First-principles data

4H-SiC, mercury substituting for silicon (Hg_{Si}), Si_h site, net magnetic moment 2 μB when the charge is 0 and 1 μB when it is -1; HISS + one-dimensional multiphonon theory with HSE06 coupling (remark: from an extrapolated curve; other routes probably dominate; such values missed their lab check badly, and real capture can be far faster); direct non-radiative multiphonon capture cross-section for holes at room temperature, defect initially in charge state -1: 1e-18 cm²
gas-phase ion-pair formation e⁻ + Ru(chd)(CO)2 → Ru(CO)2⁻ + chd⁺ + e⁻, chd: 1,3-cyclohexadiene; B2GP-PLYP-D3(BJ)//ωB97X-D3(BJ) (remark: not checked against measurements); thermodynamic threshold energy at 0 K: 9.54 eV
amorphous indium gallium zinc oxide with an atomic ratio of In:Ga:Zn = 1:1:4, Zn atom (bonded to 5 O; to 4 O without the defect; 3.79 Å from the defect) at an O vacancy holding one H (charge -1; as H on metal; the missing O was bonded to 1 In and 3 Zn; nearest metals Ga at 1.5 Å, In at 1.8 Å, Zn at 2.5 Å, Zn at 2.6 Å and Zn at 3.3 Å); r2SCAN (remark: not checked against measurements; a learned potential made the glass; metals trap two of the electrons, and in HSE06 such forms are almost never as stable as charge +1; without the cell's charged background, about 0.2 eV higher per unit of positive charge; with the core hole its sign may differ); initial-state chemical shift of the Zn 1s binding energy from its mean in the defect-free film: 0.34 eV; initial-state contribution to the Zn 1s binding energy shift, referenced to the same atom with no defect present: -0.05 eV
Al in Fm-3m, [111] tensile deformation with full transverse and shear relaxation; r2SCAN; strain energy at 15% tensile strain: 95.3 meV/atom